| compound | symmetry | functional | net magnetization [μB/atom] |
|---|---|---|---|
| Ca3P2 | C2/m | r2SCAN+rVV10 | 0.00 |
| CdHg2Te2Se | Cmc21 | HSE06+D3 | 0.00 |